Simulation summary

Task: estimate the transition-state theory on RPBE//r2SCAN+rVV10 result for the etch step (*C)2(*CH)CH + CF3(g) → (*C)2(*CH)C• + CHF3(g) (CF3• taking H) on (2×1)-reconstructed diamond(100) surface, each dimer carbon bonded to a single H (1.01 nm² cell) (remark: r2SCAN+rVV10 missed its lab check on barriers; semilocal DFT tends to lower or remove radicals' barriers).
Answer: common logarithm of the rate in s⁻¹ per empty site for crossing the barrier from the gas at 1 Torr and 25 °C -3.6, common logarithm of the rate in s⁻¹ per empty site for crossing the barrier from the gas at 1 Torr and 250 °C -0.9 and common logarithm of the rate in s⁻¹ per empty site for crossing the barrier from the gas at 1 Torr and 600 °C 0.8

Q: What does r2SCAN give for a Ga atom (bonded to 4 O; 3.83 Å from the defect) at an O vacancy (charge 0; the missing O was bonded to 2 Ga and 1 Zn; nearest metals Ga at 1.2 Å, Ga at 1.6 Å, Zn at 2.5 Å, Ga at 3.1 Å and Ga at 3.3 Å) in amorphous Ga-Zn-O with Ga:Zn = 5:1 (remark: such values missed their lab check; a learned potential made the glass)?
A: The ⁷¹Ga NMR quadrupolar coupling parameter C_Q is -12.2 MHz and the η$_Q$ is 0.66.

Q: What does ωB97X-D3(BJ) give for the oxidative addition reaction Pt(CH$_3$)$_2$ + GeH$_4$ → PtH(GeH$_3$)(CH$_3$)$_2$ in the gas phase (remark: a species has a lower, rearranged form; the bond is only partly broken in the product)?
A: The entropy change of the reaction at 298 K and 1 bar is -128.7 J/(mol K) and the change in zero-point energy on reaction is 7.3 kJ mol⁻¹.

Q: What does B2GP-PLYP-D3(BJ)//ωB97X-D3(BJ) give for the gas-phase dissociative ionization e⁻ + Fe(CO)4(NMe3) → Fe(CO)3(NMe3) + CO⁺ + 2 e⁻ (remark: not checked against measurements; the double hybrid and the other functionals disagree; spin-contaminated)?
A: The reaction threshold energy from thermochemistry at 0 K is 17.14 eV.

Q: What does PBE0-D3(BJ)//ωB97X-D3(BJ) give for the gas-phase oxidative addition WCp2 + HF → WHCp2F (remark: the same calculation in ωB97M-V missed its lab check on transition metals' reaction enthalpies; strong spin-orbit coupling is left out)?
A: The ΔH$_r$(T = 298 K) is -178.8 kJ mol⁻¹.

Q: What does RPBE on r2SCAN geometries give for a substitutional Pd impurity at the Ta site in N$_6$Ta$_5$ [P6$_3$/mcm] (the lowest of the inequivalent sites) (remark: not checked against measurements)?
A: The solution energy of Pd relative to bulk Pd and bulk Ta is 3.11 eV.

Q: What does r2SCAN+rVV10 give for the polar orthorhombic Pca21 phase of ZrO$_2$ codoped with nitrogen on 1.56% and fluorine on 1.56% of the anion sites (stress-free, Zr32O62NF cell)?
A: The mean anion polar displacement (fluorite reference) is 0.285 Å.

Q: What does LAK on r2SCAN geometries give for an O atom (bonded to 4 In; 3.37 Å from the defect) at an O vacancy holding one H (charge +1; as H on metal; the missing O was bonded to 2 In and 2 Zn; nearest metals Zn at 1.9 Å, In at 2.1 Å, Zn at 2.6 Å, In at 3.0 Å and In at 3.6 Å) in amorphous In-Zn-O with In:Zn = 1:1 (remark: such values missed their lab check; a learned potential made the glass)?
A: The NQCC C_Q for ¹⁷O is -2.33 MHz.